Relaxed structures from a DFT study of an adlayer of C2H5 on Al/Cu-terminated η2-CuAl(001) (axes b < c < a)

They can include metastable forms and reference structures, such as a clean host or a free molecule. Learned potentials proposed many of the starting structures, and made any amorphous part.

A slab (Al60C24Cu55H60), relaxed in rev-vdW-DF2 with the first 80 atoms held:
199
Lattice="11.861 0 0 -5.7262 10.3872 0 0 0 30" pbc="T T F"
Al 3.222 1.439 6
Cu 5.719 1.651 6.026
Al -0.295 3.516 6
Cu 2.202 3.728 6.026
Al 8.048 5.594 6
Cu -1.315 5.806 6.026
Al 4.531 7.671 6
Cu 7.028 7.883 6.026
Al 1.013 9.749 6
Cu 3.511 9.961 6.026
Al 8.217 1.863 6.053
Al 4.699 3.94 6.053
Al 1.182 6.018 6.053
Al -2.335 8.095 6.053
Al 6.008 10.173 6.053
Cu 1.074 1.818 7.314
Cu 9.417 3.895 7.314
Cu 5.9 5.973 7.314
Cu 2.382 8.05 7.314
Cu -1.135 10.128 7.314
Cu 10.333 1.429 7.399
Cu 6.815 3.507 7.399
Cu 3.298 5.584 7.399
Cu -0.219 7.662 7.399
Cu -3.737 9.739 7.399
Al 5.745 1.694 8.638
Al 2.228 3.772 8.638
Al -1.29 5.849 8.638
Al 7.054 7.926 8.638
Al 3.536 10.004 8.638
Al 2.954 0.985 8.86
Al -0.563 3.063 8.86
Al 7.78 5.14 8.86
Al 4.263 7.217 8.86
Al 0.745 9.295 8.86
Al 0.163 0.276 9.083
Al 8.507 2.353 9.083
Al 4.989 4.431 9.083
Al 1.472 6.508 9.083
Al -2.046 8.586 9.083
Cu 7.436 0.541 10.321
Cu 3.919 2.618 10.321
Cu 0.401 4.696 10.321
Cu -3.116 6.773 10.321
Cu 5.227 8.851 10.321
Cu 4.834 0.152 10.406
Cu 1.317 2.229 10.406
Cu -2.201 4.307 10.406
Cu 6.143 6.384 10.406
Cu 2.625 8.462 10.406
Al 9.552 0.107 11.668
Cu 0.189 0.319 11.694
Al 2.686 0.531 11.72
Al 6.035 2.185 11.668
Cu 8.532 2.397 11.694
Al -0.832 2.608 11.72
Al 2.517 4.262 11.668
Cu 5.015 4.474 11.694
Al 7.512 4.686 11.72
Al -1 6.34 11.668
Cu 1.497 6.551 11.694
Al 3.995 6.763 11.72
Al -4.518 8.417 11.668
Cu -2.02 8.629 11.694
Al 0.477 8.841 11.72
Cu 7.404 0.486 12.982
Cu 3.886 2.564 12.982
Cu 0.369 4.641 12.982
Cu -3.148 6.718 12.982
Cu 5.195 8.796 12.982
Cu 4.802 0.097 13.067
Cu 1.284 2.175 13.067
Cu -2.233 4.252 13.067
Cu 6.111 6.33 13.067
Cu 2.593 8.407 13.067
Al 0.214 0.362 14.305
Al 8.557 2.44 14.305
Al 5.04 4.517 14.305
Al 1.523 6.595 14.305
Al -1.995 8.672 14.305
Al 7.082 7.973 14.524
Al 3.508 10.061 14.538
Al 2.925 1.034 14.617
Al 5.75 1.702 14.606
Al -0.511 3.066 14.63
Al 7.785 5.118 14.627
Al -1.287 5.863 14.611
Al 0.746 9.284 14.639
Al 4.271 7.209 14.694
Cu 3.179 5.31 15.832
Cu 10.198 1.29 16.022
Cu 5.344 9.207 16.024
Cu -3.818 9.572 16.003
Cu 7.66 0.954 16.126
Cu 6.812 3.319 16.067
Cu -2.878 7.23 16.118
Cu -0.359 7.545 16.094
Cu 4.33 3.049 16.183
Cu 0.628 5.266 16.191
Al 1.927 3.24 16.372
Cu 3.103 1.098 17.006
Cu -0.494 3.256 17.029
Cu 7.902 5.29 17.006
Cu 0.716 9.468 17.045
Al 0.551 0.962 17.051
Cu 4.029 7.308 17.144
Al 5.499 5.044 17.442
Al 6.783 7.647 17.412
Al 8.852 2.864 17.547
Al 3.301 9.75 17.536
Al -1.482 5.548 17.587
Al 5.576 1.33 17.722
Al -1.767 9.121 17.655
Al 1.537 7.161 17.875
H 3.083 4.273 18.697
H 0.922 0.143 18.948
C 3.254 6.444 18.968
H 4.357 6.376 18.977
H 5.284 10.27 19.058
H 6.699 4.035 19.279
H 8.536 5.237 19.253
H -2.704 6.871 19.341
C 6.432 8.427 19.251
H -3.446 9.571 19.263
H 9.953 1.602 19.393
C 5.793 4.647 19.416
H 1.628 4.986 19.38
C 2.727 5.059 19.378
C -2.387 5.818 19.402
C 6.256 9.924 19.437
H 8.021 0.511 19.452
C 9.469 2.589 19.46
H -1.54 3.297 19.457
H -0.079 6.314 19.538
H -0.229 8.037 19.519
H 1.985 9.2 19.487
C -2.401 9.457 19.547
C 2.816 9.93 19.492
H 3.682 0.11 19.623
C 0.519 7.234 19.626
H 5.503 7.941 19.584
C 5.591 1.574 19.743
H 4.999 3.927 19.65
H 3.052 7.192 19.746
H 4.605 2.054 19.89
H 6.319 2.364 19.943
H 7.213 8.05 19.925
H 3.082 4.804 20.392
H 0.075 9.841 20.374
H -5.537 10.242 20.488
H 6.905 6.154 20.562
C 6.015 5.517 20.653
C 5.775 0.466 20.791
C 8.719 2.705 20.784
C -1.847 5.523 20.808
C 3.556 9.803 20.824
H 8.038 1.862 20.938
H 8.122 3.622 20.86
H -1.187 4.642 20.854
H 5.162 6.171 20.892
C -2.38 8.828 20.942
H 4.125 8.865 20.914
H 9.983 0.243 20.994
C 1.113 7.27 21.035
H -3.001 7.925 21.008
H 1.852 1.897 21.247
H -1.28 6.371 21.195
H 1.789 8.117 21.201
H 1.679 6.355 21.272
H -1.375 8.555 21.284
H 6.71 0.599 21.353
H 0.146 2.343 21.354
H 4.964 0.491 21.535
H 6.168 4.876 21.54
H -2.669 5.346 21.52
H 9.418 2.703 21.639
H -2.784 9.54 21.682
H 2.844 9.828 21.668
H 0.33 7.354 21.808
C 1.056 2.181 21.96
H 4.057 3.964 22.277
H 0.564 0.075 22.48
H 3.541 6.423 22.817
C 0.814 1.034 22.968
Al 1.573 3.806 22.974
C 3.488 4.256 23.179
H -1.606 3.81 23.386
H 0.066 5.769 23.524
H 1.704 0.837 23.59
C 3.829 5.696 23.594
H -0.017 1.263 23.653
H 4.906 5.839 23.782
H 3.853 3.557 23.962
C 0.241 4.806 24.041
C -1.108 4.121 24.317
H 3.296 5.989 24.512
H -0.986 3.215 24.931
H -1.811 4.78 24.853
H 0.721 5.096 24.994

A slab (Al60C24Cu55H60), relaxed in rev-vdW-DF2 with the first 80 atoms held:
199
Lattice="11.861 0 0 -5.7262 10.3872 0 0 0 30" pbc="T T F"
Al 3.222 1.439 6
Cu 5.719 1.651 6.026
Al -0.295 3.516 6
Cu 2.202 3.728 6.026
Al 8.048 5.594 6
Cu -1.315 5.806 6.026
Al 4.531 7.671 6
Cu 7.028 7.883 6.026
Al 1.013 9.749 6
Cu 3.511 9.961 6.026
Al 8.217 1.863 6.053
Al 4.699 3.94 6.053
Al 1.182 6.018 6.053
Al -2.335 8.095 6.053
Al 6.008 10.173 6.053
Cu 1.074 1.818 7.314
Cu 9.417 3.895 7.314
Cu 5.9 5.973 7.314
Cu 2.382 8.05 7.314
Cu -1.135 10.128 7.314
Cu 10.333 1.429 7.399
Cu 6.815 3.507 7.399
Cu 3.298 5.584 7.399
Cu -0.219 7.662 7.399
Cu -3.737 9.739 7.399
Al 5.745 1.694 8.638
Al 2.228 3.772 8.638
Al -1.29 5.849 8.638
Al 7.054 7.926 8.638
Al 3.536 10.004 8.638
Al 2.954 0.985 8.86
Al -0.563 3.063 8.86
Al 7.78 5.14 8.86
Al 4.263 7.217 8.86
Al 0.745 9.295 8.86
Al 0.163 0.276 9.083
Al 8.507 2.353 9.083
Al 4.989 4.431 9.083
Al 1.472 6.508 9.083
Al -2.046 8.586 9.083
Cu 7.436 0.541 10.321
Cu 3.919 2.618 10.321
Cu 0.401 4.696 10.321
Cu -3.116 6.773 10.321
Cu 5.227 8.851 10.321
Cu 4.834 0.152 10.406
Cu 1.317 2.229 10.406
Cu -2.201 4.307 10.406
Cu 6.143 6.384 10.406
Cu 2.625 8.462 10.406
Al 9.552 0.107 11.668
Cu 0.189 0.319 11.694
Al 2.686 0.531 11.72
Al 6.035 2.185 11.668
Cu 8.532 2.397 11.694
Al -0.832 2.608 11.72
Al 2.517 4.262 11.668
Cu 5.015 4.474 11.694
Al 7.512 4.686 11.72
Al -1 6.34 11.668
Cu 1.497 6.551 11.694
Al 3.995 6.763 11.72
Al -4.518 8.417 11.668
Cu -2.02 8.629 11.694
Al 0.477 8.841 11.72
Cu 7.404 0.486 12.982
Cu 3.886 2.564 12.982
Cu 0.369 4.641 12.982
Cu -3.148 6.718 12.982
Cu 5.195 8.796 12.982
Cu 4.802 0.097 13.067
Cu 1.284 2.175 13.067
Cu -2.233 4.252 13.067
Cu 6.111 6.33 13.067
Cu 2.593 8.407 13.067
Al 0.214 0.362 14.305
Al 8.557 2.44 14.305
Al 5.04 4.517 14.305
Al 1.523 6.595 14.305
Al -1.995 8.672 14.305
Al -1.231 5.932 14.531
Al 5.784 1.732 14.552
Al 7.059 7.926 14.578
Al 0.717 9.297 14.622
Al 3.53 10.041 14.604
Al 2.976 1.004 14.693
Al -0.568 3.132 14.741
Al 2.21 3.745 14.701
Al 7.835 5.175 14.796
Al 4.263 7.257 14.794
Cu -3.745 9.542 15.938
Cu 10.221 1.343 16.034
Cu 6.74 3.358 15.995
Cu -0.299 7.538 16.035
Cu 7.695 1.011 16.116
Cu 0.681 5.181 16.146
Cu 3.166 5.47 16.097
Cu -2.883 7.182 16.126
Cu 5.466 9.254 16.083
Cu 4.157 3.05 16.162
Al 0.601 1.051 16.86
Cu 0.952 9.418 16.996
Cu 2.977 1.138 17.145
Al 5.442 5.177 17.109
Cu -0.411 3.276 17.188
Cu 7.79 5.342 17.298
Cu 4.393 7.321 17.307
Al 5.522 1.365 17.491
Al 8.812 2.939 17.498
Al -1.46 5.609 17.503
Al -1.626 9.147 17.508
Al 1.848 7.179 17.568
Al 3.383 9.747 17.604
Al 6.891 7.753 17.652
Al 2.078 3.573 17.99
H -4.637 10.107 18.644
C 1.438 0.759 18.691
H 0.575 1.374 18.986
H 6.823 3.755 19.04
H -0.587 4.034 19.093
C 6.717 4.84 19.084
H 5.607 4.975 19.07
H 5.238 10.105 19.135
H 9.871 1.064 19.17
H 7.123 2.11 19.206
H 4.311 3.28 19.209
H 3.718 4.931 19.172
H -3.374 8.841 19.231
H 6.877 0.436 19.341
C 6.311 1.389 19.344
C 0.415 3.635 19.314
H -2.858 5.897 19.332
H -1.72 7.165 19.336
H -0.243 8.305 19.261
C 4.193 10.377 19.346
H 10.156 2.699 19.442
C -1.78 6.082 19.436
H 0.395 6.476 19.401
C 4.435 7.488 19.363
H 3.556 8.131 19.42
H -0.445 9.997 19.44
H 3.335 0.22 19.514
C 9.122 3.037 19.492
C 3.44 3.905 19.462
H 9.206 4.123 19.503
C 1.426 6.834 19.494
C -4.257 8.241 19.486
H 5.284 8.158 19.47
C -1.007 9.063 19.46
H 0.907 4.584 19.572
C 2.501 0.879 19.745
H 2.014 5.939 19.735
H -3.798 7.277 19.716
H 2.896 1.887 19.803
H 1.278 8.844 20.403
H -0.412 1.964 20.513
C 7.091 5.284 20.506
C 0.293 2.802 20.602
H 5.016 5.727 20.574
C 4.374 6.594 20.58
H 2.111 0.6 20.737
C 5.651 1.61 20.706
H 6.883 6.329 20.715
C 1.524 7.809 20.672
H 6.478 9.742 20.664
H 4.662 1.155 20.801
C 8.577 2.589 20.842
H 8.135 5.096 20.751
C -1.365 5.666 20.846
H 3.374 6.229 20.786
C 6.999 8.784 20.785
C 3.907 10.085 20.824
H 8.351 1.53 20.877
H 1.235 2.387 20.947
H 5.528 2.68 20.915
C -1.521 8.899 20.896
C 3.199 3.866 20.98
H -1.579 4.613 21.048
H -2.214 8.065 21.021
H 7.663 3.108 21.128
H -0.3 5.824 21.056
H 2.515 7.832 21.123
H 4.276 9.105 21.132
H 2.84 10.112 21.074
H 6.5 4.699 21.234
H 6.284 8.093 21.242
H 2.324 4.46 21.287
H -2.029 9.793 21.266
H 3.051 2.852 21.369
H -0.08 3.44 21.419
H 10.136 0.435 21.473
H 6.267 1.196 21.522
H 4.061 4.264 21.535
H 4.665 7.175 21.477
H 0.836 7.514 21.481
H -4.074 8.938 21.538
H 9.317 2.792 21.639
H -1.922 6.242 21.604
H -0.68 8.729 21.584
